Computed values

FeSb<sub>2</sub>Y<sub>6</sub> in P-62m, hexagonal by r2SCAN meta-GGA -> E<sub>form</sub> -0.63 eV/atom
CaLiN in P4/nmm, tetragonal by r2SCAN meta-GGA -> magnetic moment 0.00 μB/atom